Simulation summary

Crystal & System & Theory & Remark & net IAO charge on the outer-sphere waters [e] \\
\hline
[Cd(C$_2$H$_8$N$_2$)$_2$(H$_2$O)$_2$]²⁺(aq) & octahedral, singlet, ligand bound by 4 amine N; ligand, in any protonation state: ethylenediamine & ωB97M-V/SMD//B3LYP-D4 with 12 explicit outer waters & - & 0.23 \\
aqueous [PtCl2(OH)2]²⁻ & square planar, singlet & ωB97M-V/SMD//B3LYP-D4 with 12 explicit outer waters & - & -0.56 \\
aqueous [Zr(C9H6NO)(OH)(H2O)4]²⁺ & pentagonal bipyramidal, singlet, ligand bound by 1 phenolic O and 1 ring N; ligand, in any protonation state: 8-hydroxyquinolinate & ωB97M-V/SMD//B3LYP-D4 with 12 explicit outer waters & - & 0.54 \\
[Fe(C$_4$H$_5$O$_6$)(H$_2$O)$_4$]+ in water & octahedral, quintet, ligand bound by 1 alcohol OH and 1 carboxyl O, protonated at alcohol O, carboxyl O and coordinated alcohol O; ligand, in any protonation state: L-tartrate & ωB97M-V/SMD//B3LYP-D4 with 12 explicit outer waters & - & 0.46 \\
[Fe(C$_4$H$_5$NO$_4$)(H$_2$O)$_3$]+ in water & octahedral, sextet, ligand bound by 1 amine N and 2 carboxyl O; ligand, in any protonation state: iminodiacetate & ωB97M-V/SMD//B3LYP-D4 with 12 explicit outer waters & - & 0.36 \\
aqueous [Bi(C2H4NO2)2(H2O)4]⁺ & square antiprismatic, singlet, ligand bound by 2 amine N and 2 carboxyl O; ligand, in any protonation state: glycinate & ωB97M-V/SMD//B3LYP-D4 with 12 explicit outer waters & - & 0.17 \\
[Mo(C$_2$H$_4$O$_7$P$_2$)(H$_2$O)$_4$]⁻(aq) & octahedral, quartet, ligand bound by 2 phosphoryl O, protonated at alcohol O; ligand, in any protonation state: 1-hydroxyethane-1,1-diphosphonate & ωB97M-V/SMD//B3LYP-D4 with 12 explicit outer waters & - & -0.16 \\
[Cu(C$_6$H$_{12}$NO$_4$)(H$_2$O)$_2$]+ in water & octahedral, doublet, ligand bound by 2 alcohol OH, 1 amine N and 1 carboxyl O, protonated at coordinated alcohol O ×2; ligand, in any protonation state: bicinate & ωB97M-V/SMD//B3LYP-D4 with 12 explicit outer waters & - & 0.20 \\
[Fe(C$_2$H$_3$O$_2$)$_3$(H$_2$O)$_3$] species in an aqueous medium & octahedral, sextet, ligand bound by 3 carboxyl O; ligand, in any protonation state: acetate & ωB97M-V/SMD//B3LYP-D4 with 12 explicit outer waters & - & 0.02 \\
[VO(C$_2$O$_4$)(H$_2$O)$_3$] species in an aqueous medium & octahedral, doublet, ligand bound by 2 carboxyl O; ligand, in any protonation state: oxalate & ωB97M-V/SMD//B3LYP-D4 with 12 explicit outer waters & - & 0.24 \\
[Pd(C$_2$H$_4$NO$_2$)(OH)(H$_2$O)] species in an aqueous medium & square planar, singlet, ligand bound by 1 amine N and 1 carboxyl O; ligand, in any protonation state: glycinate & ωB97M-V/SMD//B3LYP-D4 with 12 explicit outer waters & - & -0.09 \\
[Au(C$_3$H$_3$O$_4$)(H$_2$O)] species in an aqueous medium & linear, singlet, ligand bound by 1 carboxyl O, protonated at carboxyl O; ligand, in any protonation state: malonate & ωB97M-V/SMD//B3LYP-D4 with 12 explicit outer waters & - & 0.10 \\
[TeOF(OH)$_2$]⁻(aq) & sawhorse structure, 2S + 1 = 1 & ωB97M-V/SMD//B3LYP-D4 with 12 explicit outer waters & a species may have a lower form & -0.39 \\
[AsO$_2$(C$_2$O$_4$)(OH)]²⁻(aq) & tetrahedral, singlet, ligand bound by 1 carboxyl O; ligand, in any protonation state: oxalate & ωB97M-V/SMD//B3LYP-D4 with 12 explicit outer waters & - & -0.51 \\
[Ru(C$_2$H$_3$O$_2$)(OH)$_3$(H$_2$O)$_2$] species in an aqueous medium & octahedral, triplet, ligand bound by 1 carboxyl O; ligand, in any protonation state: acetate & ωB97M-V/SMD//B3LYP-D4 with 12 explicit outer waters & - & -0.01 \\
[HgBr(H$_2$O)$_5$]+ in water & octahedrally coordinated, singlet spin state & ωB97M-V/SMD//B3LYP-D4 with 12 explicit outer waters & - & 0.33 \\